Calculated properties

3C-carborundum (space group F-43m, cubic), nickel-for-carbon substitution (NiC), q = +2, Ni displaced from the lattice site on relaxation, similar to a vacancy–interstitial complex by DFT (r2SCAN) → Ni–Si distance for the 3 nearest Si atoms among the neighbors of Ni and of its initial site 2.12 Å, k_stretch(Ni–Si) for the 3 nearest Si neighbouring Ni or its starting site 10.5 eV/Å², Ni–C distance for the 3 nearest C atoms among the neighbors of Ni and of its initial site 2.14 Å, k_stretch(Ni–C) for the 3 nearest C neighbouring Ni or its starting site 3.9 eV/Å², d(Ni–Si) for the 4th closest Si atom among the neighbours of Ni and of its initial site 3.38 Å, k_stretch(Ni–Si) for the 4th closest Si to Ni among those adjacent to it or to its initial site -1.7 eV/Å²